Computed values

[r²SCAN+U] monoclinic FeAu₃O₆ [C2/m, monoclinic]: band-gap shift per unit pressure = 26.2 meV/GPa, calculated dE_g/d ln V = -3.19 eV, calculated direct-gap volume deformation potential aV = -3.05 eV, volume scaling exponent of the magnetic moment = 0.04, B = 122 GPa